First-principles data

Q: What does PBEsol give for Cu₂GeLuP [I4mm, no. 107]?
A: The formation energy per atom is -0.5 eV/atom.